DFT results

When BaCa2SeO6 in R-3, #148 (+1% biaxial strain in the (0001) plane) is calculated with PBE0, the computed direct gap Eg,dir is 5.632 eV, the E_strained − E_unstrained is 2.114 meV per atom and the mean in-plane stress σ∥ (positive = tensile) is 2.350 GPa.